{"compound": "Ta3Ir4Co", "space_group": "P4/mmm", "method": "r²SCAN", "V/N [Å3/atom]": 15}